Simulation summary

HfTeSe₄ (P2/m) by HSE06+D3(BJ) → computed Eg (direct) 1.207 eV
pseudobrookite MgTi₂O₅, In at the Ti position, site fraction 1/12 by HSE12 → computed occupied-unoccupied gap 2.856 eV, M_tot per cell 1 μ_B, highest spin magnetic moment among all atomic sites 0.737 μ_B
HfGeO4 (I41/amd), Ga substituting for Ge, 1 in 8 by TASK → M_tot per cell 0.995 μ_B, highest spin magnetic moment among all atomic sites 0.128 μ_B
TaWMo₂, (010) thin film, thickness: approx. 9 Å, indexing: ordered cell, substitution: Ru for outermost Mo by HISS+SOC → workfunction 4.73 eV
TiIr₂ (Cmmm) by TM → density of states within about 0.2 eV of the Fermi energy 0.580 states/eV per atom
CsRbCdSnTe₄ (I222) by GGA-PBEsol → mean atomic volume 36.5 Å³ per atom
NbTeBr₃ (P2/c) by r2SCAN meta-GGA → computed largest Eg near the Fermi energy 0.873 eV, computed occupied-unoccupied gap 0.873 eV
Au₃SnSb₂ (I4/mmm), (100)-oriented surface, 4.0 Å thick film by HISS → workfunction 4.69 eV
A15 Ti₃Au, Si at the Au position, site fraction 1/8 by BEEF-vdW → density of states within about 0.4 eV of the Fermi energy 1.168 states/eV per atom
NbCuAl₂ (P4/mmm), Co at the Cu position, site fraction 1/8 by MACE-MPA-0 (machine-learned potential) → ΔE_sub 0.22 eV
LaYBi (P4/nmm), (100) surface, 11.5 Å film by r2SCAN+SOC (remark: doubtful: it includes the strain energy of another functional's geometry) → surface formation energy 0.94 J/m^2
Cd₆Se₅Te (Pmm2), neutral Te interstitial, vs. pure elements, 24 atoms/cell by optB88-vdW → formation energy E_f 1.92 eV
KBiSSe (R3m), (112̄0)-oriented surface, 8.3 Å thick film by DFT-LDA → electron affinity (EA) 2.81 eV
RbKCaH₄ (I4mm), neutral vacant H site (site 3 of 3), supercell of 35 atoms by r2SCAN meta-GGA → computed largest Eg near the Fermi energy 2.405 eV, computed occupied-unoccupied gap 1.192 eV
MgHgZn₂S₄ (R3m), (112̄0)-oriented surface, 7.8 Å thick film by HSEsol → electron affinity (EA) 3.69 eV
MgScRhZn (F4̄3m), (110)-oriented surface, 9.0 Å thick film by HSE06 hybrid DFT → density of states within about 0.2 eV of the Fermi energy 0.527 states/eV per atom
In₃Al₂As₃Sb₂ (Imm2) by PET-MAD-S 1.6+D3(BJ) (machine-learned potential) → enthalpy of formation -0.32 eV per atom
LaPd2Sb2 (Cmme), Hf substituting for La, 1 in 6 by r2SCAN meta-GGA → ΔE_sub 3.64 eV
Hf3S4Se2 (P31m), sheet, 1 layer by rVV10 → enthalpy of formation -1.47 eV per atom
Co3PdNi6 (P21/m) by N12 (remark: doubtful: it includes the strain energy of another functional's geometry) → enthalpy of formation 0.02 eV per atom
VPt7 (I4/mmm) by r2SCAN meta-GGA → density of states within about 0.2 eV of the Fermi energy 1.169 states/eV per atom, spin polarisation near the Fermi level 28.02 %, highest spin magnetic moment among all atomic sites 1.478 μ_B
Al₂Ge₂O₇ (P2₁/m), neutral vacant O site (site 5 of 5), vs. pure elements, 44 atoms/cell by MS-B86bl (remark: doubtful: it includes the strain energy of another functional's geometry) → formation energy E_f 3.67 eV
NiFe, (110) thin film, thickness ≈ 10 Å, indexed as {110} in the underlying cubic cell, Co substituted for the outermost Fe by vdW-DF-cx → workfunction 4.09 eV
BaPtBi₃ (Pmn2₁), (010)-oriented surface, 19.6 Å thick film by r2SCAN meta-GGA → average distance from each atom to its closest neighbor 2.891 Å, z_max − z_min of the slab's atomic positions 18.23 Å, closest atom–atom distance 2.704 Å